TiIr₂Al (I4/mmm, tetragonal) by DFT-PBEsol -> density of states N(E) averaged over approximately E_F ± 0.2 eV 0.245 states/eV per atom, average Fermi velocity 6.979 10⁵ m/s, Voigt–Reuss–Hill shear modulus 127.5 GPa, isotropic Young's modulus in the Voigt–Reuss–Hill (VRH) scheme 327.1 GPa, elastic stiffness constant C11 390.1 GPa, elastic stiffness constant C12 195.6 GPa
HfFeIrIn (F4̄3m, cubic), -2.4% isotropic strain within the (110) plane by AM05 -> density of states N(E) averaged over approximately E_F ± 0.2 eV 0.262 states/eV per atom, average Fermi velocity 2.454 10⁵ m/s
CaSn2Bi (P4/mmm) by DFT-r2SCAN -> density of states N(E) averaged over approximately E_F ± 0.2 eV 0.514 states/eV per atom
Cd3Cu (Pmm2) by DFT-HSE06 -> density of states N(E) averaged over approximately E_F ± 0.2 eV 0.207 states/eV per atom, average Fermi velocity 14.21 10⁵ m/s, Voigt–Reuss–Hill shear modulus 29.55 GPa, isotropic Young's modulus in the Voigt–Reuss–Hill (VRH) scheme 77.23 GPa, ν_H 0.307, longitudinal sound speed in the polycrystalline material 3.479 km s⁻¹
Ag4CuNCl2 (Immm) by DFT-PBEsol -> density of states N(E) averaged over approximately E_F ± 0.2 eV 0.144 states/eV per atom
V₂WMo (Fm3̄m, cubic) by optB86b-vdW -> density of states N(E) averaged over approximately E_F ± 0.2 eV 0.744 states/eV per atom, average Fermi velocity 6.100 10⁵ m/s
Fe2PtPd (P4/mmm), +2.4% biaxial strain in the (001) plane, other dimensions held by DFT (LDA) -> density of states N(E) averaged over approximately E_F ± 0.2 eV 0.735 states/eV per atom, average Fermi velocity 4.094 10⁵ m/s, spin polarisation of the electronic states near the Fermi level -41.65 %, maximum local spin moment 2.788 μB, total energy per atom referenced to zero strain 22.00 meV atom⁻¹, average in-plane stress (tensile positive) 10.86 GPa
LuZrPd2Sb2 (P-3m1), on the lattice of LaZrPd2Sb2 by DFT-r2SCAN -> density of states N(E) averaged over approximately E_F ± 0.2 eV 0.551 states/eV per atom
Au₂In (Cmcm, orthorhombic), in the Li₂In lattice by DFT-HSE06 -> density of states N(E) averaged over approximately E_F ± 0.2 eV 0.201 states/eV per atom
Cr3Si-type Ti₃Pt, +1% isotropic strain within the (111) plane by DFT-HSE06 -> density of states N(E) averaged over approximately E_F ± 0.2 eV 0.851 states/eV per atom, total energy per atom referenced to zero strain 1.687 meV atom⁻¹, average in-plane stress (tensile positive) 1.628 GPa
LaRu₂SiP (I4mm, tetragonal) by DFT-PBEsol -> density of states N(E) averaged over approximately E_F ± 0.2 eV 0.442 states/eV per atom, Drude ħω_p (rms average over x, y and z) 4.129 eV, bare in-plane plasma frequency ω_p,ab 3.289 eV, intraband plasma frequency ω_p (E ∥ c) 5.431 eV, orientation-averaged ρλ product 15.12 10⁻¹⁶ Ω m², ρλ perpendicular to the c-axis 22.62 10⁻¹⁶ Ω m²
NbMoSSe3 (P3m1) by TASK -> density of states N(E) averaged over approximately E_F ± 0.2 eV 0.423 states/eV per atom
Co₂GaAl (P4/mmm, tetragonal) by DFT-HSE06 -> density of states N(E) averaged over approximately E_F ± 0.2 eV 0.245 states/eV per atom, average Fermi velocity 3.413 10⁵ m/s
Pd₂PtSn (P4/mmm, tetragonal) by HISS -> density of states N(E) averaged over approximately E_F ± 0.2 eV 0.177 states/eV per atom, average Fermi velocity 3.933 10⁵ m/s, Voigt–Reuss–Hill shear modulus 70.60 GPa, isotropic Young's modulus in the Voigt–Reuss–Hill (VRH) scheme 188.4 GPa, elastic stiffness constant C11 260.2 GPa, elastic stiffness constant C12 171.3 GPa
MoPt (P4/mmm) by DFT-PBEsol -> density of states N(E) averaged over approximately E_F ± 0.2 eV 0.869 states/eV per atom, average Fermi velocity 4.516 10⁵ m/s, Drude ħω_p (rms average over x, y and z) 6.785 eV, bare in-plane plasma frequency ω_p,ab 7.158 eV, intraband plasma frequency ω_p (E ∥ c) 5.972 eV, orientation-averaged ρλ product 6.525 10⁻¹⁶ Ω m²
Al6ZrSn (Amm2) by r²SCAN+rVV10 (remark: doubtful) -> density of states N(E) averaged over approximately E_F ± 0.2 eV 0.364 states/eV per atom
Al2In3P4Sb (R3m) by SCAN+rVV10 -> density of states N(E) averaged over approximately E_F ± 0.2 eV 0.057 states/eV per atom
cubic Laves phase NbCr₂, -1.2% [110] uniaxial strain by TASK -> density of states N(E) averaged over approximately E_F ± 0.2 eV 0.940 states/eV per atom
V2S3Te (P3m1) by OFR2 -> density of states N(E) averaged over approximately E_F ± 0.2 eV 0.570 states/eV per atom, spin polarisation of the electronic states near the Fermi level 78.58 %, maximum local spin moment 1.249 μB
SnPb₃C₂Ge₂ (Pmm2, orthorhombic), under biaxial strain of +1.6% in the (001) plane, other dimensions fixed by optB88-vdW -> density of states N(E) averaged over approximately E_F ± 0.2 eV 0.298 states/eV per atom
CuAl (P4/mmm) by WC -> density of states N(E) averaged over approximately E_F ± 0.2 eV 0.276 states/eV per atom, average Fermi velocity 9.681 10⁵ m/s
Ti₄AgAl₅ (P4/mmm, tetragonal) by r²SCAN+rVV10 -> density of states N(E) averaged over approximately E_F ± 0.2 eV 0.648 states/eV per atom
Zr₂N₂Te (P6₃/mmc, hexagonal), +1% isotropic strain within the (0001) plane by DFT (LDA) -> density of states N(E) averaged over approximately E_F ± 0.2 eV 0.113 states/eV per atom
PtCu3 (Pm-3m) by MS2 -> density of states N(E) averaged over approximately E_F ± 0.2 eV 0.523 states/eV per atom, average Fermi velocity 5.287 10⁵ m/s